Simulation summary

When W3Te5S [Cm] is calculated with r2SCAN+rVV10, the atomic volume is 24.8 Å^3/atom.
When ZrS2 [R-3m] (at 0.5 GPa) is calculated with r2SCAN+D3(BJ), the a-axis lattice constant is 3.666 Å, the cell parameter along the c axis is 17.68 Å, the mass density is 3.761 g/cm^3, the ⟨d_NN⟩ is 2.560 Å, the shortest S–X distance (X in the first shell) is 2.560 Å and the maximum first-shell S–neighbour separation r_max is 2.560 Å. As measured, ZrS2 (hexagonal, P-3m1) at ambient pressure has a density of 3.82 g/cm³ (298 K).
We ran PBEsol on RbSnAs [P3m1, No. 156] and found that its electron effective mass is 0.15 mₑ.
We ran GW (G0W0@r2SCAN) on PbZn4S3Se2 [C2/m, No. 12] and found that its calculated bandgap is 0.76 eV.